DFT results

| crystal | space group | system | functional | remark | surface energy [J/m2] |
|---|---|---|---|---|---|
| rubidium ferrate | Pnma | (001) surface | DFT-r2SCAN | - | 0.2 |
| SrCdO2 | Pnma | (012) surface | DFT-r2SCAN | - | 1.1 |
| yttrium carbodiimide | R-3c | (01-12) surface | DFT-r2SCAN | - | 0.5 |
| calcium tellurite | Pca21 | (001) surface | r2SCAN+rVV10 | - | 0.2 |
| Ti5Al2 | C2/m | (401) surface | DFT-r2SCAN | - | 1.9 |
| TaBeB | P-6m2 | (10-11) surface | DFT-r2SCAN | - | 3.5 |
| Sc8Sb4S3 | C2/m | (001) surface | DFT-r2SCAN | - | 0.5 |
| HgMnTeO6 | P312 | (0001) surface | r2SCAN+U | may be polar | 1.3 |